HISS predicts that oxygen vacancy (V_O) close to the interface between amorphous HfO$_{2}$ and amorphous Al$_{2}$O$_{3}$ (5.5 Å deep in the a-HfO$_{2}$ layer measured from interface 1, bonded to 3 Hf) (remark: one site in one model; shallow levels aren't counted; a lower structure may be missing) has a lowest-formation-energy charge state with the Fermi level at the valence band edge of amorphous HfO$_{2}$ of 2 e and a stable charge state at the CBM of amorphous HfO$_{2}$ of 0.00 e.